Simulation summary

CdZn6Te7 [R3m] by DD-r2SCANH => theoretical smallest direct gap 2.183 eV
AuLa₂Si [Pmmm] by MACE-MPA-0 (machine-learned potential) (remark: doubtful: it relaxed to a cell whose proportions differ from the given one's by over 8%) => formation energy from the elements -0.66 eV/atom
Cd₃Pt₂Sr [P6/mmm] by r²SCAN (remark: without LO-TO splitting) => highest-frequency Γ mode without LO–TO splitting 199 cm^-1
Pt₃KCsSe₄ [Fmm2] by PBEsol => formation energy from the elements -0.66 eV/atom
PdIrLa₂ [Amm2] by r²SCAN => volume per atom 24.6 A^3/atom
Ag₃Ti [P6₃/mmc], -2% biaxial strain in the (0001) plane by HSE06 => density of states within about 0.2 eV of the Fermi energy 0.439 states/eV per atom, DOS spin polarization near EF 12.88 %, maximum site-projected spin moment 1.520 μ_B
Sc₂CuAgSe₄ [I-42m] by PET-MAD-S 1.6+D3(BJ) (machine-learned potential) => C44 10.57 GPa, Poisson's ratio from the Hill-averaged bulk and shear moduli 0.431, longitudinal sound velocity vl (polycrystalline) 3.876 km/s, transverse elastic wave velocity in the polycrystal 1.353 km/s, θD from elastic constants 155.9 K
Tl₂SrP₂ [P6₃/mmc] by PBEsol => K0 48 GPa